{"formula": "bare Cu(111) versus amorphous HfO2 with 6.7 OH per nm²", "case": "initial uptake of tetrakis(tert-butoxo)hafnium with no inhibitor, precursor at 10 Pa", "xc": "transition-state theory on rev-vdW-DF2//r²SCAN+rVV10 (no better than guessing on published processes)", "remark": "this method missed its lab check on sticking probabilities; first steps on ideal surfaces, not a film's selectivity; one patch of a glass that a learned potential made; this approach missed its lab check on selectivity", "log10 of the ratio of the uptake rate on Cu(111) to that on HfO2 at 150 °C": -5.1}